Calculated properties

crystal; system; functional; remark; highest optical phonon frequency at Γ [cm^-1]
WTe2; nanosheet, biaxial in-plane strain ε = +0.8%; DFT-PBEsol; without LO-TO splitting; 246